Simulation summary

cubic double perovskite Ba2MgWO6; r2SCAN0 (remark: the highest polar mode's); long-wavelength transverse optical (TO) phonon frequency 606 cm⁻¹
zinc-blende GaN (space group F-43m); r²SCAN; long-wavelength transverse optical (TO) phonon frequency 546 cm⁻¹ [lab value: zone-centre TO phonon 553 cm⁻¹ (3C, zero-pressure value of linear fit, Raman under pressure)]
Na2Ti3O7 (space group P21/m, no. 11); GGA-PBE (remark: the highest polar mode's); long-wavelength transverse optical (TO) phonon frequency 871 cm⁻¹
zinc-blende ZnS (space group F-43m); rev-vdW-DF2; long-wavelength transverse optical (TO) phonon frequency 268 cm⁻¹ [lab value: zone-centre TO phonon 274 cm⁻¹ (zincblende, 298 K, Raman scattering)]
Cu3N (space group Pm-3m); revPBE (remark: the highest polar mode's); long-wavelength transverse optical (TO) phonon frequency 604 cm⁻¹
KNb3O8 (space group Cmcm, no. 63); r2SCAN0 (remark: the highest polar mode's); long-wavelength transverse optical (TO) phonon frequency 1042 cm⁻¹
NaCl-type NaBr; optB88-vdW; long-wavelength transverse optical (TO) phonon frequency 141 cm⁻¹ [lab value: zone-centre TO phonon 134 cm⁻¹ (infrared reflectivity oscillator fit)]
β-PbF2; vdW-DF-cx; long-wavelength transverse optical (TO) phonon frequency 112 cm⁻¹ [lab value: zone-centre TO phonon 102 cm⁻¹ (fluorite, infrared-active F1u mode)]